{"formula": "second transition state in the aqueous cleavage of the Si-Si bond of Si(SiH3)F2-SiH3 (a cluster model of silicon) by water", "case": "3 further explicit waters, in pure water, associative path; at this point: Si-Si breaks", "xc": "B3LYP-D4/C-PCM", "Si-Si bond distance (bond to the leaving group) [Å]": 3.372, "modulus of the imaginary frequency ωi [cm⁻¹]": 36}
{"formula": "the transition state in the aqueous cleavage of the Si-Si bond of SiH2(SiH3)-SiH3 (a cluster model of silicon) by water (helped by HF)", "case": "3 further explicit waters, etchant at 1 mol/L, direct path with no adduct; at this point: Si-O forms, Si-Si breaks and 4 H transfers", "xc": "B3LYP-D4/C-PCM", "Si-Si bond distance (bond to the leaving group) [Å]": 3.305, "modulus of the imaginary frequency ωi [cm⁻¹]": 388, "internuclear distance of the nascent Si–O bond [Å]": 1.720, "forming bond–leaving group bond angle [°]": 173}
{"formula": "second transition state in the aqueous cleavage of the Si-Si bond of SiH(OH)2-SiH3 (a cluster model of silicon) by OH⁻", "case": "3 further explicit waters, etchant at 1 mol/L, associative path; at this point: Si-Si breaks", "xc": "B3LYP-D4/C-PCM", "Si-Si bond distance (bond to the leaving group) [Å]": 2.683, "modulus of the imaginary frequency ωi [cm⁻¹]": 107}
{"formula": "first transition state in the aqueous cleavage of the Si-Si bond of SiH2(OH)-SiF3 (a cluster model of silicon) by OH⁻", "case": "3 further explicit waters, etchant at 1 mol/L, associative path; at this point: Si-O forms and 2 H transfers", "xc": "B3LYP-D4/C-PCM", "Si-Si bond distance (bond to the leaving group) [Å]": 2.403, "modulus of the imaginary frequency ωi [cm⁻¹]": 114, "internuclear distance of the nascent Si–O bond [Å]": 2.176, "forming bond–leaving group bond angle [°]": 178}
{"formula": "second intermediate in the aqueous cleavage of the Si-Si bond of Si(AsH2)(SiH3)(OH)-SiH3 (a cluster model of silicon with arsenic) by OH⁻", "case": "3 further explicit waters, etchant at 1 mol/L, associative path; at this point: with the bond broken and a new group on the center", "xc": "B3LYP-D4/C-PCM", "Si-Si bond distance (bond to the leaving group) [Å]": 4.119}
{"formula": "gas-phase addition pathway from MoO2Br2 + Si2H6 to Mo(SiH3O)2Br2", "xc": "ωB97X-D3(BJ)", "silicon–silicon distance for the ruptured bond in the reaction product [Å]": 5.42, "Mayer bond index of the former Si–Si bond in the product": 0.00, "new Si–O bond length in the product [Å]": 1.67, "Si–O Mayer bond order in the product (new bond)": 0.98, "Hirshfeld (stockholder) charge of molybdenum in the product [e]": 0.73, "Hirshfeld partial charge on Si at the reaction center of the product [e]": 0.38}
{"formula": "second transition state in the aqueous cleavage of the Si-Si bond of SiH2(OH)-SiF3 (a cluster model of silicon) by HF2⁻", "case": "3 further explicit waters, etchant at 1 mol/L, associative path; at this point: Si-Si breaks", "xc": "B3LYP-D4/C-PCM", "Si-Si bond distance (bond to the leaving group) [Å]": 2.894, "modulus of the imaginary frequency ωi [cm⁻¹]": 57}
{"formula": "intermediate in the aqueous cleavage of the Si-Si bond of Si(OH)-Si under the dimer of a nine-atom cage cut from Si(100) and capped with H (a cluster model of silicon) by water", "case": "3 further explicit waters, in pure water, direct path with no adduct; at this point: with the bond broken and a new group on the center", "xc": "B3LYP-D4/C-PCM", "Si-Si bond distance (bond to the leaving group) [Å]": 4.075}
{"formula": "second transition state in the aqueous oxidation of the Si-Si bond of SiH2(OH)-Si(SiH3)(GeH3)2 (a cluster model of SiGe) by peracetic acid", "case": "3 further explicit waters, etchant at 1 mol/L, multistep oxidation; at this point: Si-O forms, Si-Si breaks and O-O breaks", "xc": "B3LYP-D4/C-PCM", "Si-Si bond distance (bond to the leaving group) [Å]": 2.426, "modulus of the imaginary frequency ωi [cm⁻¹]": 377}
{"formula": "first transition state in the aqueous cleavage of the Si-Si bond of SiH2-SiH2 in the ring SiH2(SiH2)3 (a cluster model of amorphous silicon) by water", "case": "3 further explicit waters, in pure water, direct path with no adduct; at this point: Si-O forms, Si-Si breaks and H transfer", "xc": "B3LYP-D4/C-PCM", "Si-Si bond distance (bond to the leaving group) [Å]": 3.582, "modulus of the imaginary frequency ωi [cm⁻¹]": 42, "internuclear distance of the nascent Si–O bond [Å]": 1.757, "forming bond–leaving group bond angle [°]": 174}
{"formula": "third transition state in the aqueous cleavage of the Si-Si bond of Si(OSiH3)(SiH3)2-SiH3 (a cluster model of silicon under its native oxide) by OH⁻", "case": "3 further explicit waters, etchant at 1 mol/L, associative path; at this point: H transfer", "xc": "B3LYP-D4/C-PCM", "Si-Si bond distance (bond to the leaving group) [Å]": 3.939, "modulus of the imaginary frequency ωi [cm⁻¹]": 781}
{"formula": "the third transition state in the aqueous cleavage of the Si-Si bond of SiH2(OH)-SiH2OH (a cluster model of silicon) by HF", "case": "3 further explicit waters, etchant at 1 mol/L, associative path; at this point: 4 H transfers", "xc": "B3LYP-D4/C-PCM", "Si-Si bond distance (bond to the leaving group) [Å]": 4.042, "modulus of the imaginary frequency ωi [cm⁻¹]": 972}
{"formula": "the first transition state in the aqueous cleavage of the Si-Si bond of Si(AsH2)(SiH3)(OH)-SiH3 (a cluster model of silicon with arsenic) by F⁻", "case": "3 further explicit waters, etchant at 1 mol/L, associative path; at this point: Si-F forms", "xc": "B3LYP-D4/C-PCM", "Si-Si bond distance (bond to the leaving group) [Å]": 2.345, "modulus of the imaginary frequency ωi [cm⁻¹]": 108, "internuclear distance of the nascent Si–F bond [Å]": 2.139, "forming bond–leaving group bond angle [°]": 87}
{"formula": "intermediate in the aqueous oxidation of the Si-Si bond of SiH2-Si on an edge of a ten-atom cage cut from silicon and capped with H, as on a (100) face (a cluster model of silicon) by H2O2", "case": "3 further explicit waters, etchant at 1 mol/L, multistep oxidation; at this point: with the bond whole", "xc": "B3LYP-D4/C-PCM", "Si-Si bond distance (bond to the leaving group) [Å]": 2.359}
{"formula": "second intermediate in the aqueous oxidation of the Si-Si bond of SiH2(OH)-SiH2CH3 (a cluster model of carbon-doped silicon) by peracetic acid", "case": "3 further explicit waters, etchant at 1 mol/L, multistep oxidation; at this point: adduct", "xc": "B3LYP-D4/C-PCM", "Si-Si bond distance (bond to the leaving group) [Å]": 2.352}
{"formula": "the first intermediate in the aqueous cleavage of the Si-Si bond of SiH2(OH)-SiH2CH3 (a cluster model of carbon-doped silicon) by F⁻", "case": "3 further explicit waters, etchant at 1 mol/L, associative path; at this point: adduct", "xc": "B3LYP-D4/C-PCM", "Si-Si bond distance (bond to the leaving group) [Å]": 2.357, "silicon–fluorine distance in the new bond [Å]": 1.899, "∠(new ligand–central atom–leaving group) [°]": 85}